First-principles data

formula, space group, system, functional, result
tetragonal CaTaIr, #129, -, LDA, volume per atom 22 Å³/atom
monoclinic Ge3O4, #14, -0.75% uniaxial strain along [001], HSE06, calculated minimum vertical band gap 3.485 eV
monoclinic Mg2CdHgZnS5, #8, -, SevenNet-l3i5 (machine-learned potential), volume per atom 24 Å³/atom
orthorhombic Cs2Co4Se3S, #38, -, GGA-PBEsol, a-axis lattice constant 5.382 angstrom; unit cell dimension b 5.381 angstrom; c 14.09 angstrom; ρ 6.271 g/cc; mean nearest-neighbour distance 2.468 angstrom
monoclinic CaSnSi2O7, #5, -, r²SCAN, volume per atom 12 Å³/atom
orthorhombic LaZn2GaAl, #44, -, LDA, volume per atom 19 Å³/atom
orthorhombic SrCa2As2P, #38, -, HISS+SOC, calculated electronic band gap 0.9 eV
rhombohedral Al5N2P2As, #160, -3% uniaxial strain along [1-100], r2SCAN+rVV10, "N(E) within ~0.2 eV of EF 0.040 states/eV per atom; strain energy 6.431 meV per atom; uniaxial stress (+ tensile, − compressive) -4.191 GPa"
tetragonal BaZn3In, #107, -, GGA-PBEsol, lowest ω_opt(Γ) (< 0 if imaginary) 37.54 cm⁻¹
Ru3Si, P4/mmm, -, HSE06, N(E) within ~0.2 eV of EF 0.379 states/eV per atom; average Fermi velocity 6.502 10⁵ m/s
monoclinic Ag3BiTe4, #12, -, GGA-PBEsol, volume per atom 26 Å³/atom
tetragonal AgSn3, #123, -, PET-OMat-S (machine-learned potential), volume per atom 25 Å³/atom